First-principles data

| Crystal | Symmetry | Case | Functional | Remark | Result |
|---|---|---|---|---|---|
| Mg3BN3 | P4/mmm | -0.8% biaxial strain in the (001) plane | MS0 | - | strain energy 1.554 meV atom⁻¹; average in-plane normal stress (+ tensile, − compressive) -2.488 GPa |
| coesite (silica) | - | +0.5% (010) biaxial strain | PET-OMat-S+D3(BJ) (machine-learned potential) | - | strain energy 0.450 meV atom⁻¹; average in-plane normal stress (+ tensile, − compressive) 1.284 GPa |
| In4AlSb5 | I-4m2 | +2.25% shear strain between [110] and [001] | AM05 | - | strain energy 1.481 meV atom⁻¹; tangential stress 0.633 GPa |
| RbNaTeCl6 | P312 | -1.2% [1-100] uniaxial strain | PBEsol | - | strain energy 0.128 meV atom⁻¹; stress along the uniaxial loading direction (positive for tension) -0.100 GPa |
| K2HfH6 | P-62m | +0.5% (0001) biaxial strain | PBEsol | - | strain energy 0.173 meV atom⁻¹; average in-plane normal stress (+ tensile, − compressive) 0.449 GPa |
| Be3Hg2ZnS6 | P3m1 | -3.6% biaxial (0001) strain at constant perpendicular cell length | r2SCAN | - | strain energy 25.66 meV atom⁻¹; average in-plane normal stress (+ tensile, − compressive) -6.606 GPa |
| In3GaSe3S | R3m | [1-100]–[0001] shear strain: +1.5% | rVV10 | - | strain energy 0.178 meV atom⁻¹; tangential stress 0.132 GPa |
| CdInAsS | R3m | -1.5% [0001] uniaxial strain | r2SCAN-L | - | strain energy 2.082 meV atom⁻¹; stress along the uniaxial loading direction (positive for tension) -1.166 GPa |
| K4ZnSb2 | R-3m | +2% biaxial (10-10) strain at constant perpendicular cell length | PET-OMAD-S+D3(BJ) (machine-learned potential) | - | strain energy 3.370 meV atom⁻¹; average in-plane normal stress (+ tensile, − compressive) 0.680 GPa |
| LiNbO3-type ZnTiO3 | R3c | -4.5% uniaxial strain along [0001] | r2SCAN | - | strain energy 14.28 meV atom⁻¹; stress along the uniaxial loading direction (positive for tension) -9.883 GPa |
| SrZrO3 | Pnma | -1% biaxial strain in the (001) plane | r2SCAN+D3(BJ)-ATM+SOC | - | strain energy 2.508 meV atom⁻¹; average in-plane normal stress (+ tensile, − compressive) -2.941 GPa |
| WMo3Se8 | P-6m2 | ε = +1.5% along [11-20], all other strain components zero | r2SCAN+D3(BJ) | - | strain energy 2.634 meV atom⁻¹; stress along the uniaxial loading direction (positive for tension) 2.697 GPa |
| Pb2TiNbO6 | P4/mmm | +2% (001) biaxial strain | CHGNet 0.3.0 (machine-learned potential) | - | strain energy 9.177 meV atom⁻¹; average in-plane normal stress (+ tensile, − compressive) 5.523 GPa |
| GeSb2S2Te2 | R3m | [11-20]–[0001] shear strain: +1.2% | r2SCAN+rVV10 | - | strain energy 0.267 meV atom⁻¹; tangential stress 0.260 GPa |
| iodine | P2/c | +2% biaxial (001) strain at constant perpendicular cell length | LDA | - | strain energy 2.700 meV atom⁻¹; average in-plane normal stress (+ tensile, − compressive) 0.548 GPa |
| BNbO4 | F-43m | +2% biaxial (001) strain at constant perpendicular cell length | PBEsol | - | strain energy 12.41 meV atom⁻¹; average in-plane normal stress (+ tensile, − compressive) 5.240 GPa |
| HgZnSSe | P3m1 | +3% (0001) biaxial strain | PET-MAD-S 1.6+D3(BJ) (machine-learned potential) | - | strain energy 11.92 meV atom⁻¹; average in-plane normal stress (+ tensile, − compressive) 2.581 GPa |
| Mg2SSe | R-3m | -2% biaxial strain in the (0001) plane | r2SCAN | - | strain energy 8.233 meV atom⁻¹; average in-plane normal stress (+ tensile, − compressive) -3.544 GPa |
| NbNi3 | Pmmn | +0.8% (010) biaxial strain | PET-OMat-S (machine-learned potential) | - | strain energy 1.775 meV atom⁻¹; average in-plane normal stress (+ tensile, − compressive) 2.927 GPa |
| ZrTi2Ni3Si3 | P3m1 | -1.5% (0001) biaxial strain | MACE-MPA-0 (machine-learned potential) | - | strain energy 5.719 meV atom⁻¹; average in-plane normal stress (+ tensile, − compressive) -4.093 GPa |
| α-PbO2-type GeO2 | Pbcn | -0.75% biaxial strain in the (001) plane | PBEsol | - | strain energy 1.444 meV atom⁻¹; average in-plane normal stress (+ tensile, − compressive) -3.380 GPa |
| rhombohedral tungsten disulfide | - | +3.6% [11-20] uniaxial strain | GFN1-xTB (tight binding) | doubtful: it relaxed to a cell whose proportions differ from the given one's by over 8% | strain energy 12.07 meV atom⁻¹; stress along the uniaxial loading direction (positive for tension) 6.065 GPa |
| Ruddlesden–Popper Sr3Ti2O7 | I4/mmm | +1.6% biaxial strain in the (001) plane | LDA | - | strain energy 6.110 meV atom⁻¹; average in-plane normal stress (+ tensile, − compressive) 5.030 GPa |
| CuGeF6 | P-1 | -1.5% biaxial strain in the (001) plane, other dimensions held | SevenNet-0 (machine-learned potential) | - | strain energy 0.953 meV atom⁻¹; average in-plane normal stress (+ tensile, − compressive) -0.847 GPa |
| anatase (titanium dioxide) | - | +0.8% (001) biaxial strain | GFN1-xTB (tight binding) | - | strain energy 0.851 meV atom⁻¹; average in-plane normal stress (+ tensile, − compressive) 1.644 GPa |
| zincblende indium antimonide | - | -1% [110] uniaxial strain | HSE06 | - | strain energy 0.839 meV atom⁻¹ |
| GaAl3N4 | Amm2 | +1% [100] uniaxial strain | PBEsol | - | strain energy 0.968 meV atom⁻¹; stress along the uniaxial loading direction (positive for tension) 2.945 GPa |
| rocksalt calcium oxide | Fm-3m | -2% (110) biaxial strain | rigid-ion Morse (force field) | - | strain energy 7.875 meV atom⁻¹; average in-plane normal stress (+ tensile, − compressive) -4.784 GPa |
| SnSiGe2 | P-4m2 | -2.25% (001) biaxial strain | SCAN | - | strain energy 10.26 meV atom⁻¹; average in-plane normal stress (+ tensile, − compressive) -3.014 GPa |
| Sc3AlN4 | I4/mmm | +1% (001) biaxial strain | PBEsol | - | strain energy 2.635 meV atom⁻¹; average in-plane normal stress (+ tensile, − compressive) 4.174 GPa |
| Sn7C | P-43m | [001]–[110] shear strain: +1.5% | PET-MAD-S 1.6 (machine-learned potential) | - | strain energy 0.598 meV atom⁻¹; tangential stress 0.419 GPa |
| ZnMoN2 | P63/mmc | -0.75% (10-10) biaxial strain | r2SCAN | - | strain energy 1.911 meV atom⁻¹; average in-plane normal stress (+ tensile, − compressive) -4.228 GPa |